Calculated properties

* thermally activated ALD of Ir on iridium (111) with an Ir(hexafluoroacetylacetonato)(CO)2 half-cycle followed by the N2O half-cycle, doses: 10 Pa for 2 s then 100 Pa for 10 s, with 5 s purges, hfac: hexafluoroacetylacetonate: a mean-field microkinetic model on r²SCAN+rVV10//rev-vdW-DF2 (worse than guessing on published processes) (remark: this model missed its lab check; the model has no sink for the precursor's carbon, so any that stays limits growth; no growth of Ir, with solid C favoured; that may be false, as this functional puts deposition too far uphill) net Ir atom uptake per ALD cycle at 100 °C 0.00 atoms/nm², net Ir atom uptake per ALD cycle at 200 °C 0.00 atoms/nm²